Simulation summary

At the r²SCAN level, tetragonal MnPd6As (P4/mmm, No. 123) shows an As quadrupolar coupling constant CQ (absolute value) of 4.92 MHz and a maximum arsenic nuclear quadrupole resonance (NQR) frequency of 2.46 MHz.
According to r²SCAN, monoclinic Sc8CuGa2 (C2/m, No. 12) has a maximum sphere-projected spin moment of 0.21 Bohr magnetons.